| Formula | Functional | Remark | log10 k_HPL at 100 °C (k in cm³/molecule/s) | log10 k_HPL at 200 °C (k in cm³/molecule/s) | log10 k_HPL at 300 °C (k in cm³/molecule/s) | log10 k_HPL at 400 °C (k in cm³/molecule/s) |
|---|---|---|---|---|---|---|
| gas-phase proton-transfer reaction SiBr3OH + H2O → SiBr2(OH)2 + HBr | transition-state theory with Eckart tunneling on PBE0-D3(BJ)//ωB97X-D3(BJ) | the same calculation in ωB97M-V missed its lab check on rates; part of the path wasn't followed, so the barrier may be higher | -22.1 | -20.5 | -19.3 | -18.5 |
| abstraction reaction YCl3 + SiCl3 → YCl2 + SiCl4 in the gas phase | transition-state theory with Eckart tunneling on PBE0-D3(BJ)//ωB97X-D3(BJ) | not checked against measurements; in ωB97M-V at 300 °C it's limited by the products' separation, so only an upper bound; overstated, as the saddle lies below the reactants | -18.9 | -17.0 | -15.8 | -14.9 |
| vapor-phase conversion of NbH2F3 and AlH3 into NbH3F2 and AlH2F by exchange of ligands | transition-state theory with Eckart tunneling on CCSD(T)//ωB97X-D3(BJ) | not checked against measurements; in ωB97M-V at 300 °C it's limited by collisions, so only an upper bound; overstated, as the saddle lies below the reactants; its basis overbinds saddles with such heavy atoms, so the barrier is probably too low | -9.4 | -9.3 | -9.3 | -9.2 |
| gas-phase protolysis Mo((CH3)3CN)2Cl2 + HI → Mo((CH3)3CN)2ClI + HCl | transition-state theory with Eckart tunneling on ωB97M-V//ωB97X-D3(BJ) | this method missed its lab check on rates | -18.9 | -17.7 | -16.9 | -16.4 |